Calculated properties

| Crystal | Space group | Method | Remark | net spin moment [μ_B/atom] |
|---|---|---|---|---|
| Mn<sub>2</sub>SiO<sub>4</sub> | I-42d | r2SCAN+U | - | 0.00 |
| CoMnTeO<sub>6</sub> | P4<sub>2</sub>nm | r2SCAN+U | - | 0.67 |
| LaRh3Si2 | P6/mmm | PBE | - | 0.00 |
| GeOF<sub>2</sub> | Cmc2<sub>1</sub> | r2SCAN+rVV10 | - | 0.00 |
| ScTa2W3Pt2 | P4/mmm | PBE | - | 0.00 |
| cubic BAs | F-43m | r2SCAN | - | 0.00 |
| Zr<sub>5</sub>Ti<sub>3</sub>Mo<sub>2</sub>Cu<sub>2</sub> | P4mm | r2SCAN | the magnetic order is undecided | 0.08 |
| Zn<sub>3</sub>Be<sub>2</sub>O<sub>5</sub> | P2<sub>1</sub> | PBE | - | 0.00 |
| SrIr<sub>2</sub>SnSi | P4/nmm | r2SCAN | - | 0.00 |
| ScBeGe | P63/mmc | r2SCAN | - | 0.00 |
| BaSr2TeO6 | R3 | HSEsol | - | 0.00 |
| HfGa2-type TiAl<sub>2</sub> | - | r2SCAN | - | 0.00 |
| Mn<sub>3</sub>Al<sub>2</sub>O<sub>8</sub> | P-1 | r2SCAN | - | 0.00 |
| RbClO<sub>3</sub> | R3m | rev-vdW-DF2 | - | 0.00 |
| CaBeVN<sub>3</sub> | P2<sub>1</sub> | HSE06 | - | 0.00 |
| MgNi<sub>7</sub> | Fm-3m | r2SCAN | - | 0.52 |